Computed values

Task: estimate the DD-PBE0 on HSE06 geometries result for the carbon-oxygen pair (C_B–O_N) in zinc blende boron nitride (charge +1, spin 1/2, about C3v symmetry, nucleus: B with 4 N at 1.54 to 1.58 Å, 2.33 Å from the atom with the most spin, mean of 3 alike).
Answer: ¹¹B isotropic HFCC 25.0 MHz, b(¹¹B) (A∥ = a + 2b) 2.47 MHz, ¹¹B quadrupolar coupling constant CQ 0.53 MHz and spin-up minus spin-down electron count in the atom's Voronoi cell 0.025 electrons